TiSeTe, two-dimensional crystal, using the HfSeTe cell parameters; PBEsol+SOC (remark: doubtful); work function Φ: 5.03 eV
Zr2PbO3 in P-6m2, No. 187, P = 9 GPa; DFT (PBEsol); calculated electronic band gap: 0.00 eV